Simulation summary

Q: What does vdW-DF3-opt1 give for a (100) surface slab of BaZrN2 (about 10 Å thick, with Sr for the outermost Ba)?
A: The electron affinity is 2.00 eV.

Task: estimate the r2SCAN+rVV10 result for a 2D sheet of InGa2Te3 (Cm) (2 layers).
Answer: hole effective mass (harmonic mean over directions) 0.679 m₀

Q: What does PBE0 give for K2NaTlI4 (P2/m)?
A: The computed widest DOS gap near the Fermi level E_F is 4.801 eV and the computed ε(lowest unoccupied) − ε(highest occupied) is 4.801 eV.

Task: estimate the LDA result for the point defect Br_{Se} in Pd8Zn2Se (P4/mmm) (1 in 4).
Answer: DOS near E_F (about ±0.4 eV) 0.692 states/eV per atom

Q: What does HSE03 give for Si substituting for O in scheelite-type CaMoO4 (I41/a) (1 in 16)?
A: The computed ε(lowest unoccupied) − ε(highest occupied) is 1.290 eV, the total magnetization of the cell is 0.000 Bohr magnetons and the largest on-site spin moment is 0.494 Bohr magnetons.

Task: estimate the r2SCAN+rVV10 result for the point defect Ni_{Hf} in CdI2-type HfS2 (1 in 9).
Answer: lattice parameter a 3.596 Å, unit cell dimension c 5.898 Å, mean dopant–neighbour distance over the 6 closest atoms 2.342 Å and relative change in mean atomic volume -1.622 %

Q: What does r2SCAN give for a (010) surface slab of Ti5In (about 12 Å thick, with Nb for the outermost Ti)?
A: The DOS near E_F (about ±0.2 eV) is 1.375 states/eV per atom.

Task: estimate the r2SCAN result for SrPtAl2Si (I4mm).
Answer: DOS near E_F (about ±0.4 eV) 0.319 states/eV per atom

Task: estimate the LDA result for the (001) face of Ni2Al5 (C2/c) (16.5 Å film) (remark: doubtful: it includes the strain energy of another functional's geometry).
Answer: surface formation energy 1.89 J m-2

Q: What does BEEF-vdW give for the neutral point defect Sn_{i} in AuCu6Sn5 (P-6m2) (36-atom cell)?
A: The DOS near E_F (about ±0.4 eV) is 0.340 states/eV per atom.

Task: estimate the HSE06 result for the (110) face of Nb2Co3Cu (Ama2) (8.5 Å film).
Answer: DOS near E_F (about ±0.2 eV) 0.429 states/eV per atom, spin polarization near E_F -3.99 % and largest on-site spin moment 2.171 Bohr magnetons

Q: What does r2SCAN give for Pb4S7O (R3) (remark: doubtful: the cell and its end members may not have kept one structure)?
A: The ΔE_mix vs. Pa-3 PbO2 and Pa-3 PbS2 is 112.4 meV/atom.